With GGA-PBEsol, we obtain for the Ge impurity on the (110) surface of Mo in Im-3m (stepped (5 4 -1) surface without reconstruction, 11.5 Å terraces, steps parallel to [1-11], one first-layer Mo at the bottom of the step replaced by Ge every 8.1 Å along the step) a height above the unrelaxed step edge of -1.93 Å, an offset from the unrelaxed step edge towards the lower terrace of 1.53 Å and a shortest Ge-Mo distance of 2.66 Å.
Calculations on an atomic Si adsorbate on the (111)-oriented surface of Cu in Fm-3m (bulk-terminated (557) vicinal, 12.4 Å terraces, A step (square-microfacet close-packed step), step-bound Si in an hcp hollow, Si spacing 7.6 Å along the step, 1 terrace + 2 edge Cu neighbours) with GGA-PBEsol yield a height above the unrelaxed step edge of 1.56 Å, an offset from the unrelaxed step edge towards the lower terrace of -0.85 Å and a shortest Si-Cu distance of 2.23 Å.
Calculations on the In impurity on the (111) surface of Al in Fm-3m (In dopant occupying a surface Al lattice site at the step foot, one dopant per 8.5 Å step length, non-reconstructed (332) vicinal slab, 13.1 Å terraces, close-packed B-step with a triangular microfacet) with GGA-PBEsol yield a height above the unrelaxed step edge of -1.83 Å, an offset from the unrelaxed step edge towards the lower terrace of 1.08 Å and a shortest In-Al distance of 2.81 Å.
With GGA-PBEsol, we obtain for the W impurity on the (0001) surface of Ru in P63/mmc (W adatom attached to the close-packed A step (square microfacet), one per 8.1 Å of step, unreconstructed vicinal (01-19) surface, alternating A and B steps, mean terrace width 10.5 Å) a height above the unrelaxed step edge of -0.24 Å, an offset from the unrelaxed step edge towards the lower terrace of 2.18 Å and a shortest W-Ru distance of 2.40 Å.
With GGA-PBEsol, we obtain for an atomic C adsorbate on the (111)-oriented surface of Rh in Fm-3m (unreconstructed vicinal (332), close-packed B-type steps (triangular microfacet), terrace width 12.3 Å, one C per 8.0 Å of step length, C in an fcc site at the step, bound to 2 step-edge and 1 terrace Rh) a height above the unrelaxed step edge of 0.98 Å, an offset from the unrelaxed step edge towards the lower terrace of -0.73 Å and a shortest C-Rh distance of 1.87 Å.